Compound	System	Functional	Remark	C_Q (e²qQ/h) of ¹⁷O [MHz]	EFG tensor asymmetry
a-InGaZnO$_4$ obtained at a quenching rate of 3 K ps⁻¹	O atom (bonded to 2 In, 1 Ga and 1 Zn; 1.67 Å from the defect) at interstitial H (charge -1; as a hydroxyl; nearest metals Zn at 2.4 Å, Ga at 2.5 Å, In at 2.6 Å, In at 2.7 Å and Zn at 3.0 Å)	r2SCAN	such values missed their lab check; a learned potential made the glass; it may ionize in a larger cell; metals trap two of the electrons, and in HSE06 such forms are almost never as stable as charge +1; includes a lasting rearrangement of the glass	2.27	0.10